DFT results

r2SCAN on HSE06 geometries run on C (Fd-3m), Ni on C's site, charge 0, spin 1, about C3v symmetry, nucleus: C with 4 C at 1.53 to 1.55 Å, 3.85 Å from the atom with the most spin, mean of 3 alike (remark: in a test radical the isotropic part was over 25% off the all-electron value) finished: ¹³C Fermi contact term a = 8.51 MHz, dipolar part of the ¹³C hyperfine interaction, (A∥ − A_iso)/2 = 1.27 MHz
B3LYP-D4/C-PCM run on second transition structure along the aqueous reaction pathway for water-induced Si–Ge scission in SiGe modeled as a Si(GeH₃)(OH)₂-GeH₃ cluster, 1 further explicit water, in pure water, direct path with no adduct; at this point: H transfer finished: Si–Ge_LG distance (LG: leaving group) = 4.319 angstrom, imaginary frequency (absolute value) = 263 cm-1